monoclinic BaRhSn (space group C2/m)
functional: DFT-r2SCAN
Re(ε) at 633 nm: 0.78
imaginary part of the relative permittivity at 633 nm: 16

tetragonal Ni6GaGe (space group P4/mmm)
functional: DFT-r2SCAN
Re(ε) at 633 nm: -14
imaginary part of the relative permittivity at 633 nm: 27

La2Ir5Zn5 (space group Pmmm)
functional: DFT-r2SCAN
Re(ε) at 633 nm: -8.4
imaginary part of the relative permittivity at 633 nm: 19

tetragonal MoRu3Ga2 (space group P4/mmm)
functional: DFT-r2SCAN
Re(ε) at 633 nm: 11
imaginary part of the relative permittivity at 633 nm: 26

orthorhombic ZrAlSi (space group Cmcm)
functional: DFT-r2SCAN
Re(ε) at 633 nm: 5.8
imaginary part of the relative permittivity at 633 nm: 25

trigonal Zr2In9 (space group P-3m1)
functional: DFT-r2SCAN
Re(ε) at 633 nm: -7.3
imaginary part of the relative permittivity at 633 nm: 32

SrIrSb2 (space group Immm)
functional: r²SCAN+rVV10
Re(ε) at 633 nm: 4.9
imaginary part of the relative permittivity at 633 nm: 13

tetragonal Nb2CuZn (space group P4/mmm)
functional: DFT-r2SCAN
Re(ε) at 633 nm: 2.8
imaginary part of the relative permittivity at 633 nm: 19

tetragonal SrPd2SnBi (space group P4/nmm)
functional: DFT-r2SCAN
Re(ε) at 633 nm: -8.7
imaginary part of the relative permittivity at 633 nm: 8.6

hexagonal ZrTiZn6 (space group P-6m2)
functional: DFT-r2SCAN
Re(ε) at 633 nm: -0.44
imaginary part of the relative permittivity at 633 nm: 15

Sr2Pd6GeBi (space group C2/m)
functional: DFT-r2SCAN
Re(ε) at 633 nm: 0.92
imaginary part of the relative permittivity at 633 nm: 16

tetragonal ZrPd15Bi4 (space group P4/mmm)
functional: DFT-r2SCAN
Re(ε) at 633 nm: -3.6
imaginary part of the relative permittivity at 633 nm: 34

Ta6Rh5Pd (space group Immm)
functional: DFT-r2SCAN
Re(ε) at 633 nm: 2.1
imaginary part of the relative permittivity at 633 nm: 30

cubic BaPt4In (space group F-43m)
functional: DFT-r2SCAN
Re(ε) at 633 nm: 7.1
imaginary part of the relative permittivity at 633 nm: 27

tetragonal ZrNb2Pd9 (space group I4/mmm)
functional: DFT-r2SCAN
Re(ε) at 633 nm: 15
imaginary part of the relative permittivity at 633 nm: 28

tetragonal CaGaSn2 (space group I4/mmm)
functional: DFT-r2SCAN
Re(ε) at 633 nm: -16
imaginary part of the relative permittivity at 633 nm: 41